Computed values

PBEsol run on monoclinic SnAu2SbBi2 [Cm] finished: density of states within about 0.4 eV of the Fermi level = 0.360 states/eV per atom
HSE06 run on La4PoTe3 [Pm-3m] finished: density of states within about 0.4 eV of the Fermi level = 0.628 states/eV per atom, highest zone-centre vibration of the computed cell = 145.7 cm⁻¹, energy of mixing from LaPo and LaTe in the Fm-3m structure = 6.182 meV/atom
PBEsol run on hexagonal Mo2Ga2C [P6_3/mmc] finished: density of states within about 0.4 eV of the Fermi level = 0.417 states/eV per atom
PBEsol run on tetragonal DyRh2Si2 [I4/mmm], Zr substituting for Dy, substitution level 1/5 finished: density of states within about 0.4 eV of the Fermi level = 1.050 states/eV per atom, spin polarisation near the Fermi level = -60.41 %, net spin moment of the cell = 19.15 μB, largest spin moment on one atom = 4.655 μB
PBEsol run on hexagonal IrAl3 [P6_3/mmc], Pt substituting for Ir, dopant: Pt, 5.56% finished: density of states within about 0.4 eV of the Fermi level = 0.237 states/eV per atom
r²SCAN+D3(BJ)-ATM run on tetragonal Mg3Pt12Ge [P4/mmm], neutral Ge-on-Pt antisite (site 2 of 5), periodic cell with 32 atoms finished: density of states within about 0.4 eV of the Fermi level = 0.604 states/eV per atom
HISS run on rhombohedral SrAg2Zn [R3m], neutral interstitial Ag, periodic cell with 32 atoms finished: density of states within about 0.4 eV of the Fermi level = 0.360 states/eV per atom
r²SCAN+D3(BJ)-ATM+SOC run on rhombohedral Pt3Ag5 [R-3m], neutral H at an interstitial site, periodic cell with 32 atoms finished: density of states within about 0.4 eV of the Fermi level = 0.377 states/eV per atom
optB88-vdW run on trigonal La3RhAg2In3 [P31m], neutral In-on-Ag antisite, periodic cell with 27 atoms finished: density of states within about 0.4 eV of the Fermi level = 0.856 states/eV per atom
r2SCAN run on monoclinic La3Zn8In3 [C2/m], Pb substituting for In (8-fold site), substitution level 1/6 finished: density of states within about 0.4 eV of the Fermi level = 0.470 states/eV per atom
optB88-vdW run on cubic Ni [Fm-3m], substitutional Nb atom, substitution level 1/27 finished: density of states within about 0.4 eV of the Fermi level = 1.484 states/eV per atom, spin polarisation near the Fermi level = -48.58 %, largest spin moment on one atom = 0.573 μB
r²SCAN+D3(BJ)+SOC run on cubic CaPtSi [P2_13] finished: density of states within about 0.4 eV of the Fermi level = 0.242 states/eV per atom
SCAN+rVV10 run on monoclinic Mg5ZnIn2 [C2/m], Pb substituting for In, substitution level 1/8 finished: density of states within about 0.4 eV of the Fermi level = 0.362 states/eV per atom
vdW-DF-C09 run on Ru5CuAl6 [Immm], neutral O interstitial, 24-atom cell finished: density of states within about 0.4 eV of the Fermi level = 0.458 states/eV per atom
r2SCAN run on Zr2IrCo [P4/mmm], Nb substituting for Zr, 1 in 16 (remark: not the ground state) finished: density of states within about 0.4 eV of the Fermi level = 0.583 states/eV per atom, spin polarisation near the Fermi level = 32.51 %, net spin moment of the cell = 13.62 μB, largest spin moment on one atom = 1.720 μB
PBEsol run on monoclinic Ga3AlN3As [Pm], neutral Ga vacancy (site 1 of 6), periodic cell with 32 atoms finished: density of states within about 0.4 eV of the Fermi level = 0.126 states/eV per atom